Simulation summary

BaSeI [Immm, #71]; TASK (remark: doubtful); hole mass (harmonic mean over directions) 4.220 m_e
YHBrI [P63mc]; rVV10; hole mass (harmonic mean over directions) 0.928 m_e; shear modulus (Hill average) 17.05 GPa; Young's modulus (Hill average) 43.03 GPa; elastic constant C11 88.53 GPa; elastic constant C12 23.91 GPa
CsCdP [P-6m2]; LDA; hole mass (harmonic mean over directions) 0.203 m_e
Tl2MgF4 [I4/mmm]; PBEsol; hole mass (harmonic mean over directions) 0.893 m_e; elastic constant C11 88.86 GPa; elastic constant C12 36.01 GPa; elastic constant C13 28.86 GPa; elastic constant C33 54.55 GPa
VInSbF<sub>6</sub> [P3, #143]; r2SCAN+rVV10 (remark: doubtful); hole mass (harmonic mean over directions) 6.537 m_e
TiIrCdAl [F-43m]; AK13; hole mass (harmonic mean over directions) 0.750 m_e
potassium lithium platinum oxide (K<sub>2</sub>Li<sub>2</sub>PtO<sub>4</sub>) [C2/m, #12]; MGGAC; hole mass (harmonic mean over directions) 3.204 m_e
Zn2SiO4 [Pbam]; optB86b-vdW; hole mass (harmonic mean over directions) 1.169 m_e
Ca<sub>2</sub>AuO<sub>2</sub>Br [R-3m, #166]; vdW-DF3-opt2 (remark: doubtful); hole mass (harmonic mean over directions) 7.017 m_e
manganese hafnium fluoride (MnHfF<sub>6</sub>) [R-3, #148]; HISS (remark: doubtful); hole mass (harmonic mean over directions) 1.628 m_e
niobium vanadium oxide (NbVO<sub>5</sub>) [Ama2, #40]; PBEsol (remark: doubtful); hole mass (harmonic mean over directions) 3.207 m_e; highest zone-centre vibration of the computed cell 1037 cm⁻¹
lanthanum yttrium lutetium oxide (LaY<sub>2</sub>LuO<sub>6</sub>) [P3m1, #156]; SCAN+rVV10; hole mass (harmonic mean over directions) 1.353 m_e
Cd<sub>4</sub>S<sub>2</sub>SeTe [P-4m2, #115]; r2SCAN (remark: doubtful); hole mass (harmonic mean over directions) 0.289 m_e
Cs3RbCu2AsP [Pm]; vdW-DF2; hole mass (harmonic mean over directions) 1.038 m_e; energy of mixing from Cs3RbCu2As2 and Cs3RbCu2P2 in the Pm structure -2.367 meV/atom
Mg<sub>4</sub>GeS<sub>2</sub>O<sub>3</sub> [Cm, #8]; LAK (remark: doubtful); hole mass (harmonic mean over directions) 1.005 m_e
Cu<sub>2</sub>InAlSe<sub>3</sub>S [P1, #1]; r2SCAN+D3(BJ)-ATM; hole mass (harmonic mean over directions) 0.436 m_e; energy of mixing from Cu2InAlS4 and Cu2InAlSe4 in the I-4 structure 2.770 meV/atom